- BaSnNb2O8 [C2/m], (100) surface, 13.5 Å film: HSE03 calculated electronic band gap 2.60 eV
- Pt4Cu5Al [P-1]: r2SCAN+SOC calculated electronic band gap 0.00 eV
- NaRhS2(11-20) surface [P-3m1], film 3.6 angstroms in thickness: rSCAN calculated electronic band gap 0.00 eV
- LaFeAl4 [Pmma]: HSE06 calculated electronic band gap 0.00 eV